Simulation summary

[HISS] cubic Fr2NaRhF6 in Fm-3m, No. 225, O substitutional on F (O_F), 1 in 18: calculated widest gap in the density of states around E_F = 2.700 eV, calculated HOMO-LUMO gap = 0.000 eV, total spin moment per cell = 1 μB, highest spin moment of any atom = 0.650 μB
[HSE06] trigonal LiCaGaF6 in P312, No. 149, neutral interstitial O atom (O_i), 27-atom cell: calculated widest gap in the density of states around E_F = 7.139 eV, calculated HOMO-LUMO gap = 7.139 eV
[HSE06] orthorhombic CdHg2STe2 in Imm2, No. 44, Sb substitutional on Hg (Sb_Hg) (next to 4 Te), 1 in 10: calculated widest gap in the density of states around E_F = 0.645 eV, calculated HOMO-LUMO gap = 0.000 eV
[HSE06] orthorhombic Cs2LiSb in Cmcm, No. 63: calculated widest gap in the density of states around E_F = 1.484 eV, calculated HOMO-LUMO gap = 1.484 eV
[DSH] monoclinic CuAuF5 in C2/c, No. 15, neutral vacant Cu site (Va_Cu), 28-atom cell (remark: doubtful): calculated widest gap in the density of states around E_F = 2.619 eV
[DD-RSH-CAM] Ga3N2P in Cm, Sb substituting for N (site 3 of 4), 1 in 12: calculated widest gap in the density of states around E_F = 0.834 eV, calculated HOMO-LUMO gap = 0.834 eV
[HSE06] Na2AuCoO4 in Amm2, N substituting for O (5-fold site), 1 in 16 (remark: not the ground state): calculated widest gap in the density of states around E_F = 2.873 eV, calculated HOMO-LUMO gap = 2.873 eV, total spin moment per cell = 9 μB, highest spin moment of any atom = 1.935 μB
[r²SCANh] Li2LaYTe4 in P2/m, neutral Li-on-Y antisite, 32-atom cell (remark: doubtful: a hybrid seldom loses a moment, so this one has probably kept a false state from its start): calculated widest gap in the density of states around E_F = 1.757 eV, calculated HOMO-LUMO gap = 0.000 eV, total spin moment per cell = 0.000 μB, highest spin moment of any atom = 0.000 μB
[PBEsol0] monoclinic MgGeNb2O8 in Cm, No. 8: calculated widest gap in the density of states around E_F = 5.548 eV, calculated HOMO-LUMO gap = 5.548 eV
[HSE06] monoclinic SrPb2Ti3O9 in Pm, No. 6, neutral vacant Ti site (Va_Ti) (site 2 of 3), 30-atom cell: calculated widest gap in the density of states around E_F = 2.317 eV, calculated HOMO-LUMO gap = 2.317 eV
[r2SCAN] α-PbO2-type GeO2, Te substitutional on Ge (Te_Ge), 1 in 8: calculated widest gap in the density of states around E_F = 1.689 eV, calculated HOMO-LUMO gap = 1.689 eV [lab value: undoped GeO2 (rutile, P42/mnm): band gap 4.68 eV]
[B1WC] trigonal Ba2H3Br in P-3m1, No. 164: calculated widest gap in the density of states around E_F = 3.088 eV, calculated HOMO-LUMO gap = 3.088 eV
[sX-LDA] tetragonal LiTlSe2 in I-42d, No. 122, In substitutional on Tl (In_Tl), 1 in 8: calculated widest gap in the density of states around E_F = 1.401 eV, calculated HOMO-LUMO gap = 1.401 eV
[HSE06] monoclinic Al2TaNbO8 in Cm, No. 8: calculated widest gap in the density of states around E_F = 5.327 eV, calculated HOMO-LUMO gap = 5.327 eV
[HISS] Cd4ZnS4Te in Cm, neutral S vacancy (site 4 of 4), 30-atom cell (remark: doubtful): calculated widest gap in the density of states around E_F = 0.738 eV
[r2SCAN] tetragonal ordered Ge0.625Si0.375 in P-4m2, No. 115: calculated widest gap in the density of states around E_F = 0.612 eV, calculated HOMO-LUMO gap = 0.612 eV